SrLa2F8 in P4/mmm by r2SCANh -> net spin moment 0.00 μB/atom
trigonal SrZnSbH in No. 156 by HSE06 hybrid DFT -> net spin moment 0.00 μB/atom
aurivilliusite (Hg₂OI) by r2SCAN+rVV10 -> net spin moment 0.00 μB/atom
Li5Pt2H10 in P4/m by r2SCAN meta-GGA -> net spin moment 0.00 μB/atom